DFT results

Q: What does HSE06 give for the point defect Vac<sub>Sc</sub><sup>0</sup> in ScNi<sub>2</sub>Zn (P4/mmm) (32-atom supercell)?
A: The electronic density of states near the Fermi level (within about 0.4 eV) is 0.308 states/eV per atom.

Q: What does TM give for LiSeAsS (Cm) (remark: doubtful: it includes the strain energy of another functional's geometry)?
A: The formation energy from the elements is -0.7 eV per atom.

Task: estimate the HSE06 result for Cs<sub>2</sub>K<sub>2</sub>Na<sub>4</sub>Te<sub>3</sub>Se (Pm).
Answer: mixing energy relative to CsKNa<sub>2</sub>Te<sub>2</sub> and CsKNa<sub>2</sub>Se<sub>2</sub> in the P21/m structure 10.05 meV/atom

Task: estimate the r2SCAN result for As substituting for P (next to 3 Ir and 6 Mg) in MgIrP (P-62m) (5.56% As).
Answer: unit cell dimension a 6.369 Å, c lattice constant 3.767 Å, ⟨d⟩ from the doped site to its 9 NNs 2.660 Å and volume change per atom 0.896 %